DFT results

With rev-vdW-DF2, we obtain for a bilayer of GaSe-type GaInSe2 (Se-In-Ga-Se from the bottom) on ZrSe2 in AbC CbbC stacking (atomic planes listed from the bottom, A/B/C for anions, layers strained to share one in-plane unit cell) (remark: not checked against measurements; sensitive to the choice of valence shells) an energy relative to AbC AccA stacking of 76.59 meV per unit cell and an interlayer distance between facing atomic planes of 3.628 angstrom.
With HSE06 hybrid DFT, we obtain for an iridium atom occupying a zinc lattice site (Ir_{Zn}) in zinc oxide (ZnO) (charge +2, spin 1/2, about Cs symmetry, nucleus: O with 3 Zn at 2.01 to 2.03 Å and 1 Ir at 2.07 Å, 2.07 Å from the atom with the most spin) (remark: sensitive to the k-mesh; rough, as it's sensitive to the k-mesh) a ¹⁷O principal hyperfine coupling constant (smallest in magnitude) of -0.05 MHz, a ¹⁷O principal hyperfine coupling constant (middle by magnitude) of 1.44 MHz, a largest-magnitude principal value of the ¹⁷O hyperfine tensor of -4.97 MHz and a core correction A1c to the ¹⁷O Fermi-contact hyperfine coupling of 0.79 MHz.
With r²SCAN+rVV10, we obtain for the band of the antisymmetric C-H stretch of CH3 bonded to two Ru (one mode per cell) at the reacting site after the step AlMe3 → AlMe2* + Me* on clean (0001) surface of ruthenium (simulation cell of 1.0 nm²) (remark: the product may have lower forms) a d_avg of the bonds involved in the stretching mode of 1.097 angstrom and a Cartesian interatomic force constant along the bond of 29.1 eV/Å².
Calculations on layered hexagonal phase of AlN containing magnesium at 8.33% and hafnium at 8.33% of the cation sites, constrained to stay flat (epitaxially strained to the (0001) plane of the wurtzite phase at 0% biaxial strain, single Al₄₀Mg₄Hf₄N₄₈ SQS) with r2SCAN meta-GGA (remark: not checked against measurements) yield a ΔE vs. wurtzite film of 328.9 meV per formula unit.
Calculations on an unsupported (111) film with a thickness of 0.68 nm, made of ScAl [Pm-3m] (7 atomic planes thick, aluminum outermost on each side) with r2SCAN meta-GGA (remark: this method missed its lab check on elements' work functions) yield a work function of 4.75 eV.
With r²SCAN on r²SCAN+rVV10 geometries, we obtain for a free-standing (011) slab of monoclinic (P21/c) Hf₀.₅Zr₀.₅O₂ with 8 cation layers (Hf/Zr in alternate layers, double-sided adsorption, 3 NH₃ per side, cell area 38 Å²) (remark: not checked against measurements; sensitive to the arrangement of H) an absolute electrostatic potential energy difference between the vacuum regions on either side of the slab of 0.07 eV.
Calculations on randomly distributed Cl_Si substitutional defects in nickel disilicide (NiSi₂) [Fm-3m] (concentration 9% on the silicon sublattice, 5.8 per 100 sites overall) with DFT (PBEsol) (remark: many defects may have changed form on relaxing) yield a crystallographic density Dx of 4.73 g/cc and a ΔV/V0 vs. the defect-free crystal with equal site count (uncertainty ≥ 0.5 percentage points) of 4.0 %.
Calculations on a Zn atom (bonded to 4 O; 3.79 Å from the defect) at interstitial H (charge +1; as a hydroxyl; nearest metals In at 2.4 Å, Zn at 2.4 Å, In at 2.7 Å, Zn at 2.7 Å and In at 2.7 Å) in amorphous InZnO_x (In/Zn = 1/1) with r2SCAN meta-GGA (remark: such values missed their lab check; a learned potential made the glass) yield a nuclear quadrupole coupling constant C_Q of ⁶⁷Zn of 23.3 MHz and a quadrupolar asymmetry of 0.57.